Computed values

Formula & Symmetry & System & Theory & Remark & Result \\
\hline
Os2Sb2TeS & P-1 & -2.4% uniaxial strain along [010] & GGA-PBEsol & - & harmonic average of the effective mass of holes over crystal directions 0.655 m0; E_strain 7.872 meV per atom; tension-positive uniaxial stress -5.184 GPa \\
BaIn4O7 & Pmmn & - & r²SCAN & doubtful & harmonic average of the effective mass of holes over crystal directions 3.181 m0 \\